Simulation summary

TcCsRb2O4 (I-4); MACE-MPA-0 (machine-learned potential) (remark: without LO-TO splitting); top optical phonon: 710 cm⁻¹
CuTi3 (I4/mmm); DFT-r2SCAN; resistivity times mean free path, ρλ (in the basal plane): 7.909 10⁻¹⁶ Ω m²; resistivity times mean free path, ρλ (along c): 13.21 10⁻¹⁶ Ω m²